Simulation summary

At the detailed balance with unit sticking on RPBE//rev-vdW-DF2 level, HCl adsorbed on the Si/Ti-terminated Ti5Si3(0001) surface (remark: the same calculation in rev-vdW-DF2 missed its lab check on binding energies; the program warned about an electronic state) shows a common logarithm of the desorption rate coefficient k_des in s⁻¹ at 200 °C of 13.9, a common logarithm of the desorption rate coefficient k_des in s⁻¹ at 300 °C of 13.9 and a common logarithm of the desorption rate coefficient k_des in s⁻¹ at 400 °C of 13.9.